Calculated properties

- Co4GeSi3 (space group R3): GFN1-xTB (tight binding) average volume per atom 11.6 A^3/atom
- ordered MgS0.2Te0.8 (space group #160): GGA-PBE average volume per atom 32.0 A^3/atom
- SnHfS2Se2 (space group #6), at 2 GPa: PBE+D3(BJ) average volume per atom 22.5 A^3/atom
- AlIrPtAs (space group #31): MACE-MPA-0 (machine-learned potential) average volume per atom 16.0 A^3/atom